optB88-vdW run on MnP-type ZrTe, (100) face, 11.1 Å thick film finished: WF = 4.62 eV
DFT-LDA run on B20 CoGe (P213), (001) surface, 4.6 Å film finished: WF = 4.58 eV
RPBE run on WReMoS₆, atomically thin sheet finished: WF = 3.89 eV
WC run on VW2Si6 (Immm), (110) surface, 8.8 Å film finished: WF = 5.02 eV
PW91 run on AuFeTe2 (P-3m1), (10-10) surface, 14.3 Å film (remark: doubtful) finished: WF = 4.61 eV
DFT (PBE) run on hcp Cu, (0001) face, 6.3 Å thick film finished: WF = 4.71 eV; vs observed: Cu (Fm-3m): work function = 4.48 eV (approximate, photoelectric threshold)
DFT-LDA run on B20 MnSi, (001) face, 4.5 Å thick film finished: WF = 4.64 eV
DFT (PBE) run on C49 TiSi₂ (#63), (001) face, 3.6 Å thick film finished: WF = 4.10 eV; vs observed: TiSi2 (Fddd): work function = 3.95 eV
PBE+rVV10L run on trigonal In₂GaTe₄ (#156), atomically thin sheet, 1-layer slab (remark: doubtful) finished: WF = 4.09 eV
rSCAN run on K, (001) film, about 8 Å thick, with Pb for the outermost K finished: WF = 4.50 eV
DFT (PBEsol) run on rock salt PbS, (110) face, 6.4 Å thick film finished: WF = 4.20 eV; vs observed: PbS (Fm-3m): work function = 4.8 eV
DFT-LDA run on Tl2BiSbSe4 (C2/m), (010) surface, 10.5 Å film finished: WF = 4.51 eV